First-principles data

Calculations on Zn<sub>8</sub>MgSr<sub>3</sub> in R3m with r2SCAN yield a field gradient Vzz (Mg) of -0.17 ×10²¹ V/m², a field gradient's asymmetry (Mg) of 0.00, a quadrupole coupling size (Mg) of 0.802 MHz and a highest NQR line (Mg) of 0.241 MHz.

With r2SCAN, we obtain for SnZnAgZr in Pmmm a field gradient Vzz (Zn) of 4.41 ×10²¹ V/m², a field gradient's asymmetry (Zn) of 0.71, a quadrupole coupling size (Zn) of 13.0 MHz, a highest NQR line (Zn) of 3.61 MHz, a field gradient Vzz (Sn) of 23.4 ×10²¹ V/m² and a field gradient's asymmetry (Sn) of 0.15.